Calculated properties

rev-vdW-DF2 gives the reaction Ru(Cp)* → Ru* + (Cp)* on Ru(0001) (remark: DFT didn't follow the whole path) a d_TS(Ru-C), breaking bond of 2.73 Å, a TS imaginary mode frequency with a frozen slab (absolute value) of 61 cm^-1, a total net Bader charge of the adsorbed species in the TS geometry of -0.43 e and an E_ZPE(TS) − E_ZPE(IS) of -0.10 eV. rev-vdW-DF2 gives the reaction Ru(CH3)Cl3* + H* → RuCl3* + CH4* on Al-terminated RuAl(100) a d_TS(Ru-C), breaking bond of 2.25 Å, a r(C···H) of the newly forming bond in the transition structure of 1.49 Å, a TS imaginary mode frequency with a frozen slab (absolute value) of 735 cm^-1, a total net Bader charge of the adsorbed species in the TS geometry of -2.57 e and an E_ZPE(TS) − E_ZPE(IS) of 0.03 eV. rev-vdW-DF2 predicts that the reaction Ru(acac)(CO)* → Ru(acac)* + CO* on Ru/Si-terminated CsCl-type RuSi(110) (acac: acetylacetonate) has a d_TS(Ru-C), breaking bond of 2.28 Å, a TS imaginary mode frequency with a frozen slab (absolute value) of 53 cm^-1, a total net Bader charge of the adsorbed species in the TS geometry of -0.65 e and an E_ZPE(TS) − E_ZPE(IS) of -0.01 eV.